{"formula": "α-aluminum oxide", "sg": "R3̄c", "case": "Ni atom occupying an Al lattice site (NiAl), charge -1, spin 1, about C3 symmetry, nucleus: Al with 6 O at 1.82 to 1.98 Å, 3.52 Å from the atom with the most spin, mean of 3 alike", "xc": "DD-PBE0 on HSE06 geometries", "²⁷Al CQ [MHz]": -3.53, "integrated spin magnetization in the atom's Voronoi volume [electrons]": 0.001}